Li2BaO2 in P-3m1
functional: PBEsol
incompressibility: 69 GPa